| compound | space group | method | remark | computed bandgap [eV] | measured |
|---|---|---|---|---|---|
| LaBi3S6 | P21/m | r2SCAN+rVV10 | - | 1.64 | - |
| HgSe₄SiTl₂ | I4̄2m, tetragonal | HSE | - | 1.43 | - |
| MgSe₃Zn₂ | Cc, monoclinic | evGW0 | - | 3.44 | - |
| Ca₂O₈Sn₃ | R3̄m, rhombohedral | HSE | - | 4.20 | - |
| BiBr₂F | Immm, orthorhombic | HSE | - | 3.48 | - |
| HNi₂O₆Te | P1, triclinic | HSE | - | 2.10 | - |
| CdSeTeZn | R3m, rhombohedral | HSE | - | 1.65 | - |
| FeLaO₃ perovskite | Pnma, orthorhombic | HSE | - | 3.64 | - |
| BBeZr | P6₃/mmc, hexagonal | r²SCAN | - | 0.00 | - |
| HoMoNa₂O₈P | Ibca, orthorhombic | r²SCAN | 4f levels left out | 4.63 | - |
| LiBaSb | P63/mmc | HSE | - | 1.29 | - |
| BeBr₃₂Cd₇In₁₆ | C2/m, monoclinic | HSEsol | - | 2.48 | - |
| BiGe₃₈I₈Sb₇ | R3, rhombohedral | HSEsol | - | 1.70 | - |
| Cs₂GeO₁₂Te₃ | R3̄m, rhombohedral | r²SCAN | - | 1.34 | - |
| Ba3Ta2O7 | I4/mmm | HSE | - | 0.00 | - |
| ZnIn2SnO6 | R3 | DD-r2SCANH with spin-orbit coupling | - | 3.91 | - |
| Ga₂N₄TiZn | I4̄2m, tetragonal | HSE | - | 4.00 | - |
| Fe₃GeTa₂ | P6₃/mmc, hexagonal | r²SCAN | - | 0.00 | - |
| Tm3Al5O12 | Ia-3d | HSE | 4f levels left out | 6.57 | - |
| ClMo₃S₃ | R3̄, rhombohedral | r²SCAN | - | 0.00 | - |
| Mg₈NSb₁₅Sn₈ | C2, monoclinic | HSEsol | - | 0.59 | - |
| SrGaIrO6 | P312 | r²SCAN | - | 0.00 | - |
| Ni3Te2 | P21/m | r²SCAN | - | 0.00 | - |
| AuCdCsS₂ | Cmme, orthorhombic | r2SCANh | - | 3.19 | AuCdCsS2 (orthorhombic): band gap = 3.06 eV |
| Ge₂InPt₇ | I4/mmm, tetragonal | r²SCAN | - | 0.00 | - |
| AlKSb₄ | Pnma, orthorhombic | HSE | - | 0.71 | - |
| Fe₅O₁₂Si₃ | Cc, monoclinic | HSE | - | 2.10 | - |
| HoMo₆Se₈ | R3̄, rhombohedral | r²SCAN | 4f levels left out | 0.00 | band gap = 0 eV (Chevrel phase, rhombohedral, a metal, no gap) |
| Bi₂O₆S | C2/c, monoclinic | HSE | - | 4.03 | - |
| CeGeNNi₂ | Cmcm, orthorhombic | r²SCAN | - | 0.00 | - |
| ZrP2O6F2 | P-3m1 | HSE | - | 6.02 | - |
| Li₂O₉Ti₄ | P3̄c1, trigonal | HSE | - | 4.62 | - |